Computed values

MoW3Ge4Si4 (I4mm) by r²SCAN+SOC (remark: doubtful: it includes the strain energy of another functional's geometry) => E_mix (ref. WGeSi and MoGeSi, both I4mm) -1.262 meV/atom
Mo3WGe4Si4 (I4mm) by r²SCAN+SOC (remark: doubtful: it includes the strain energy of another functional's geometry) => E_mix (ref. WGeSi and MoGeSi, both I4mm) -1.107 meV/atom